Calculated properties

When TlAgBaF6 in P312 is calculated with r²SCAN, the electron effective mass is 0.77 electron masses.
When Cs2MnCr3F12 in R-3m is calculated with r2SCAN+U, the volume is 16 Å³ per atom.
We ran r²SCAN on Ti₃Ni₄Si₄ in Immm and found that its absorption of a small sphere in water (400 to 700 nm) is 14 μm²/μm³ and its absorption of a small sphere in water (700 to 1350 nm) is 4.6 μm²/μm³.
When Ca₄Ni₂Zn₃ in C2/m is calculated with r²SCAN, the states at the Fermi level per eV per atom of its element (Ca 3d) is 0.48, the states at the Fermi level per eV per atom of its element (Ni 3d) is 0.35 and the states at the Fermi level per eV per atom of its element (Zn 3d) is 0.008.
We ran r²SCAN on NiCu₆ in R-3m and found that its states at the Fermi level per eV per atom of its element (Ni 3d) is 0.73 and its states at the Fermi level per eV per atom of its element (Cu 3d) is 0.11.
When Ca3Ga2Ge2 in Immm is calculated with r²SCAN, the shear modulus is 39.7 GPa, the Young's modulus is 95.3 GPa, the Poisson ratio is 0.20, the density is 4.01 g/cm³, the hydrostatic bulk modulus is 51.9 GPa and the universal anisotropy index is 0.29.
We ran r²SCAN on TmAu4 in I4/m and found that its colour CIELAB (L*) is 82, its colour CIELAB (a*) is -1, its colour CIELAB (b*) is 4 and its colour CIELAB (C*) is 4.
When Cs₂NaGdAt₆ in Fm-3m is calculated with r2SCAN+rVV10, the effective density of valence states at 300 K is 2.1e+20 per cm³, the distance to the next valence band of its spin is 0.00 eV and the distance to the valence top of the other spin is 0.01 eV.
We ran r2SCAN+U on Mg₂FeAsO₆ in R3 and found that its electron mass (in the ab plane) is 4.1 m_e and its electron mass (along c) is 4.8 m_e.
When Co2IrPt in R-3m is calculated with r²SCAN, the site moments (Co) is 2.13 μB, the site moments (Ir) is 0.55 μB and the site moments (Pt) is 0.32 μB.
We ran r2SCAN+rVV10 on C₈H₃Br₂NO₂ in P-1 and found that its energy above hull is 243 meV/atom, its cohesive energy is 5.32 eV/atom and its density is 2.39 g/cm³.
We ran HSE on Cs2KNiF6 in I4/mmm and found that its sizes of the largest moments within atomic spheres (Ni) is 0.84 μB.
When Pt₂Si (diplatinum silicide) in I4/mmm is calculated with r²SCAN, the mean Bader charge (Pt) is -0.79 e and the mean Bader charge (Si) is 1.58 e.
We ran r2SCAN+U+rVV10 on Na₂MnI₂Br₂ in Cmmm and found that its electron effective mass is 1.60 electron masses.
We ran r²SCAN on TaNb2Si6 in C222 and found that its nearest neighbours (Si–Si) is 2.55 Å, its nearest neighbours (Nb–Si) is 2.60 Å and its nearest neighbours (Ta–Si) is 2.61 Å.
When LiNdSn in P6₃mc is calculated with r²SCAN, the absorption of a small sphere in water (400 to 700 nm) is 18 μm²/μm³ and the absorption of a small sphere in water (700 to 1350 nm) is 5.3 μm²/μm³.
We ran r2SCAN+rVV10 on Fr3NaBr4 in Cmmm and found that its energy above hull is 109 meV/atom, its density is 4.77 g/cm³ and its formation energy with spin-orbit coupling is -1.835 eV/atom.
We ran r2SCAN+rVV10 shifted to the HSE06 gap on CsK₂Na₃Br₆ in C2/m and found that its onset of direct absorption at 1 per μm is 5.41 eV, its theoretical onset above band gap is 0.06 eV, its onset of direct absorption at 10 per μm is 6.20 eV, its direct absorption at 589 nm is 0.00 per μm and its efficiency of an ideal solar cell 0.5 μm thick by direct absorption is 0.0 %.
When Chevrel phase InMo6Se8 in R-3 is calculated with r²SCAN, the permittivity at 633 nm (ε1) is 16 and the permittivity at 633 nm (ε2) is 10.
We ran r2SCAN+U on BaCaFeF7 in P21/c and found that its mean Bader basin volume (Ba) is 24.0 Å³, its mean Bader basin volume (Ca) is 11.6 Å³, its mean Bader basin volume (Fe) is 7.2 Å³ and its mean Bader basin volume (F) is 14.3 Å³.
We ran r2SCAN+U shifted to the HSE06 gap on LuVO3 in Pnma and found that its theoretical onset above band gap is 0.02 eV, its onset of direct absorption at 10 per μm is 2.99 eV, its direct absorption at 589 nm is 0.00 per μm and its efficiency of an ideal solar cell 0.5 μm thick by direct absorption is 12.1 %.
We ran r²SCAN on La₂Au₄Zn₅ in Fmmm and found that its bulk modulus is 97 GPa.
We ran r2SCAN shifted to the HSE06 gap on calcium carbonate-IIIb in P-1 and found that its refractive index at long wavelengths is 1.64, its electronic permittivity is 2.71, its refractive index at 589 nm is 1.66, its birefringence at long wavelengths is 0.178, its birefringence at 589 nm is 0.186 and its Abbe number is 66. In the lab, CaCO3 (R-3c) shows a size of the birefringence of 0.172 (chalk pigment). In the lab, CaCO3 (calcite) shows a refractive index of 1.658 (at 589 nm, one index of a birefringent crystal). In the lab, CaCO3 (calcite, R-3c) shows an electronic permittivity of 2.182 (along c, extrapolated from visible refractive index, refractive index dispersion).
We ran r²SCAN on BaSrPuO₆ in P312 and found that its nearest neighbours (Pu–O) is 1.96 Å, its nearest neighbours (Sr–O) is 2.46 Å and its nearest neighbours (Ba–O) is 2.73 Å.